Calculated properties

1. CoPt₈ in I4/mmm: r2SCAN DOS near E_F (about ±0.2 eV) 1.036 states/eV per atom, spin polarization ratio near the Fermi energy -16.95 %, polycrystalline shear modulus in the Voigt-Reuss-Hill approximation 86.05 GPa, isotropic Young's modulus in the Voigt–Reuss–Hill (VRH) scheme 232.4 GPa, elastic tensor component C11 384.0 GPa, elastic tensor component C12 173.2 GPa
2. CoNi3Cu2 in P4mm, (110) surface, 3.5 Å film: GAM DOS near E_F (about ±0.2 eV) 1.473 states/eV per atom, max. atomic spin moment m_s 1.957 μ_B